Simulation summary

compound & method & smallest bond length between Zr of the adsorbate and Al of the surface [Å] & shortest Zr(adsorbate)–Zr(surface) bond length [Å] & smallest bond length between C of the adsorbate and Al of the surface [Å] & smallest bond length between Cl of the adsorbate and Al of the surface [Å] & Zr-C bond length of the adsorbed species [Å] & C–C bond distance in the adsorbate [Å] \\
\hline
Zr(C$_2$H$_4$)Cl$_3$ at Al-terminated ZrAl$_3$(110) (D0₂₃ phase) & rev-vdW-DF2 & 2.87 & 3.00 & 2.05 & 2.41 & 2.52 & 1.54 \\